Calculated properties

Calculations on ScInAlN3 (I4mm) with LDA yield a heat of formation of -1.15 eV per atom.
Calculations on Ca₂HfZrO₆ (calcium hafnium zirconium oxide) (P4/mmm) with r²SCAN yield a heat of formation of -3.44 eV per atom.